First-principles data

crystal	symmetry	case	functional	remark	result
a-InZnO (In:Zn = 1:1)	-	O atom (bonded to 3 In and 1 Zn; 3.32 Å from the defect) at interstitial H (charge +1; as a hydroxyl; nearest metals In at 2.6 Å, In at 2.7 Å, In at 2.7 Å, In at 2.8 Å and In at 2.9 Å)	r2SCAN meta-GGA	not checked against measurements; a learned potential made the glass; without the cell's charged background, about 0.2 eV higher per unit of positive charge; with the core hole its sign may differ	O 1s BE shift (initial state only) vs. mean O BE of the defect-free film 0.56 eV; initial-state chemical shift of the O 1s XPS binding energy from the same atom's defect-free value 0.09 eV
third intermediate in the aqueous cleavage of the Si-O bond of SiH(OSiH3)2-OSiH3 (a cluster model of hydrogen silsesquioxane) by HF2⁻	-	3 further explicit waters, etchant at 1 mol/L, associative path; at this point: adduct	B3LYP-D4/C-PCM	-	distance between the central Si and the leaving O 1.949 Å; Si–F distance to the incoming group 1.700 Å; ∠(new bond, bond to LG) 176 degrees
amorphous oxide with a metal composition of In:Ga:Zn = 1:3:2	-	O atom (bonded to 2 Ga and 2 Zn; to 1 Ga and 2 Zn without the defect; 2.39 Å from the defect) at an O vacancy holding two H (charge 0; as two H on metals; the missing O was bonded to 1 Ga and 3 Zn; nearest metals Zn at 1.7 Å, Zn at 2.0 Å, Ga at 2.3 Å, Zn at 2.9 Å and Ga at 3.2 Å)	HSE06 on r2SCAN geometries	such values missed their lab check; a learned potential made the glass	¹⁷O quadrupolar coupling constant C_Q -1.43 MHz
Ga vacancy with added 3 H near the interface of amorphous Al2O3 on β-Ga2O3(-201)	-	2.3 Å into the β-Ga2O3 from interface 1	HSE06 hybrid DFT	one site in one model; not checked against measurements	binding energy (positive if bound) relative to 3 separate atoms of interstitial H 4.3 Å into the β-Ga2O3 (Fermi level at mid-gap of β-Ga2O3) 5.36 eV; binding energy (positive if bound) relative to 3 separate atoms of interstitial H 4.3 Å into the β-Ga2O3 (Fermi level at the CBM of β-Ga2O3) 5.48 eV
4H-SiC	P63mc	Ti on Si's site next to interstitial F, 4H polytype, charge +1, on the Si site with 4 C at 1.88 to 1.89 Å, atom: Ti with 1 F at 1.86 Å, 4 C at 1.99 to 2.11 Å and 3 Si at 2.55 Å, part of the defect	HSE06 ΔSCF on r2SCAN geometries	such values missed their lab check, which had only other elements	Ti 2p BE shift referenced to the titanium-on-silicon defect with charge 0 0.27 eV
OH adsorbed on fluorinated MgO(111), with 13.1 bridging F per nm²	-	coverage 1.09 per nm², intact	HSE06-D3//r2SCAN+rVV10	not checked against measurements	adsorption energy, defined as E(adsorbate/surface) − E(surface) − E(free adsorbate) -0.12 eV
α-cristobalite SiO2(101) with 4.9 Cl per nm²	-	etch step (*O)3SiCl + HF(g) + HF(g) → (*O)2SiClF + *OH + HF(g) (HF breaking the Si-O back bond, with a second HF as the proton's relay), 1.63 nm² cell	RPBE//r2SCAN+rVV10	r2SCAN+rVV10 missed its lab check on barriers	activation energy from the adsorbed state 1.25 eV; relative TS energy (separated reactants = 0) 1.25 eV; activation energy Ea of the reverse reaction from an intermediate 0.10 eV
hydroxylated monoclinic HfO2(-111), with 2.3 terminal OH and 2.3 bridging OH per nm²	-	N atom (in C9H16HfN2; bonded to 2 C and Hf, and to Hf of the surface; N-C 1.48 Å, N-Hf 2.23 Å, N-surface Hf 2.44 Å) of the adsorbed product of the step O-Hf(C5H5)(NMe2)2* + O → O-Hf(C5H5)(NMe2)(NMeCH2)* + OH (earlier: HfCp(NMe2)3 binds at O-H and loses NMe2 as HNMe2), coverage 0.76 per nm²	r2SCAN on r2SCAN+rVV10 geometries	the product may have lower forms	Bader charge on N in the ground state -1.29 e; final-state partial charge on N from Bader analysis, including the charge of the core hole -1.21 e; Bader electrons gained by the adsorbate upon core-hole creation (overestimates the charge transfer) 0.21
PtSSe (S-Pt-Se from the bottom) on PtS2 at an upper-layer sliding of 1/6 of the long cell diagonal from AbC CaB stacking	-	sites lettered from the bottom, anions in capitals, strained to a common lattice, AbC AbC is at 1/3	r2SCAN+rVV10	not checked against measurements	stacking energy relative to AbC AbC 82.36 meV per unit cell; interlayer distance between facing atomic planes 3.367 Å; electrostatic potential difference (vacuum above minus vacuum below) 714.4 mV
amorphous Ga-Zn oxide (Ga:Zn = 5:1)	-	Ga atom (bonded to 5 O at 1.87 to 2.04 Å) (the lower in coupling of 2 such), defect-free, quenched sample 7	r2SCAN meta-GGA	such values missed their lab check; a learned potential made the glass	⁷¹Ga quadrupolar coupling constant C_Q -17.9 MHz; asymmetry parameter η of the electric field gradient tensor 0.86
Ruddlesden-Popper-type Sr4Ti3O10	-	(001) film at +0.5% biaxial strain, space group I4/mmm, the ideal Ruddlesden-Popper cell's axes a ≤ b, single domain at 0 K and fixed strain	r2SCAN+rVV10 with PBEsol's Born charges and ε∞	this method missed its lab check; functionals disagree on whether it's polar	intermediate principal static relative permittivity 1580; largest principal component of the total (electronic + ionic) static dielectric tensor 1580
reactant complex of the gas-phase protolysis WH2Cp2 + HBr → WHCp2Br + H2	-	singlet	r2SCAN-D4//ωB97X-D3(BJ)	not checked against measurements	enthalpy change from the free reactants at 298 K -39.4 kJ/mol
adsorbate-free Ge(001)-(2x1)	-	band of the wag of SiH2 bonded to C and Ge (mixed with the rock of CH3 bonded to Si; Si-C stretch of CH3 bonded to Si; one mode per cell) at the reacting site after the step SiH3CH3(g) → SiH2CH3* + H* (at the two atoms of one dimer (bare Ge and bare Ge)), 2.6 nm² cell	DFT (PBEsol)	the product may have lower forms	wave number (harmonic) 631 cm^-1
ZrSSe (Se-Zr-S from the bottom) on SnS2 bilayer with both layers on AbC sites	-	sites lettered from the bottom, anions in capitals, strained to a common lattice	r2SCAN+rVV10	not checked against measurements	VBM at Γ relative to the vacuum level above -6.141 eV; fraction of the VBM state localized on layer 1 from the bottom 0.00 %; fraction of the VBM state localized on layer 2 from the bottom 100 %; vacuum-aligned CBM at M (top-side vacuum reference) -5.288 eV; CBM weight on layer 1 from the bottom 36 %; CBM weight on layer 2 from the bottom 64 %
α-quartz germanium dioxide	P3_121	complex of a substitutional Hf impurity at the Ge site and a substitutional Si impurity at the Ge site, charge +1, spin 1/2, about C1 symmetry, nucleus: O with 1 Si at 1.69 Å and 1 Hf at 2.10 Å, with the most spin	r2SCAN on HSE06 geometries	HSE06, which gave the structure, may spread the hole too far; in a test radical the isotropic part was over 25% off the all-electron value	isotropic ¹⁷O hyperfine constant A_iso -67.4 MHz; ¹⁷O anisotropic hfi parameter (A∥ − a)/2 -87.8 MHz
Pd2Al3	P-3m1	freestanding 0.63-nm-diameter nanowire oriented along the [0001] direction, 10 atoms per repeat, as Al6Pd4	RPBE on rescaled r2SCAN geometries	this method missed its lab check on elements' work functions; counted from a Fermi level inside its gap	work function 4.26 eV
Cd-substituted GaSb (F-43m, 3.12% Cd occupancy on the Ga site, 5.5×10²⁰ cm⁻³)	-	periodic array of neutral dopants, at the undoped r2SCAN+rVV10 lattice, no spin-orbit coupling	TASK on r2SCAN geometries	not checked against measurements	Fermi level penetration into the valence band (rigid bands of the pure host, same hole density) 0.272 eV; rigid-band DOS at EF of the host at the same p-type carrier concentration 3.2e+21 per eV per cm³
polar orthorhombic Hf0.5Zr0.5O2 (space group Pca2_1) with 6.25% of the cations replaced by Al and 3.12% of the anions replaced by Cl	-	stress-free, one quasi-random Hf15Zr15Al2O62Cl2 cell, uniform polarization reversal with the polar and spacer layers swapping roles	HSE06 on r2SCAN+rVV10 geometries	not checked against measurements	ΔEsw (switching barrier) 34.8 meV per formula unit
platinum cobaltate delafossite	-	-	RPBE	not checked against measurements	λe-ph 0.0667; transport e-ph coupling strength in the a direction, λtr,a 0.0742; c-axis transport electron–phonon coupling constant 0.0619; ωln (log-averaged phonon frequency) 14.8 meV
ordered Mg0.75Cd0.25Te	P-43m	Pt in an interstitial position, an ordered alloy	r2SCAN+rVV10	this charge state isn't settled	shortest Pt–Te bond length, q = +2 2.51 Å
β-gallium oxide	C2/m	substitutional Os impurity at the Ga site, charge +2, spin 3/2, on the Ga site with 6 O at a mean 2.00 Å, about Cs symmetry, nucleus: Ga with 6 O at 1.90 to 2.19 Å, 3.17 Å from the atom with the most spin, mean of 2 alike	PBEsol on HSE06 geometries	-	CQ(⁶⁹Ga) 12.7 MHz; N↑ − N↓ in the atom's Voronoi cell 0.010 electrons
the reaction cyclo[CCCH2CH2CCHCH2CH]* + O* → cyclo[CCCH2CH2CCCH2CH]* + OH* on Ir(100)	-	-	rev-vdW-DF2	not checked against measurements	reaction energy relative to isolated adsorbed species, without coadsorbate interactions -0.59 eV
gas-phase insertion pathway from SiBr4 + SiF2 to SiBr3SiBrF2	-	-	r2SCAN-D4//ωB97X-D3(BJ)	the same calculation in ωB97M-V missed its lab check on activation energies	activation enthalpy at 298 K relative to the separated reactants on the singlet surface 37.9 kJ/mol
InGaZnO4 quenched into the amorphous state at 270 K ps⁻¹	-	Ga atom (bonded to 4 O; 2.90 Å from the defect) at an O vacancy with one H 2.7 Å away (charge -1; as H on metal; the missing O was bonded to 1 In, 1 Ga and 1 Zn; the metals nearest to the vacant site are In at 1.3 Å, Ga at 1.6 Å, Zn at 2.7 Å, In at 3.1 Å and Ga at 3.4 Å)	LAK on r2SCAN geometries	such values missed their lab check; a learned potential made the glass; metals trap two of the electrons, and in HSE06 such forms are almost never as stable as charge +1; the sign means little, as η is near 1	⁷¹Ga quadrupolar coupling constant C_Q -19.7 MHz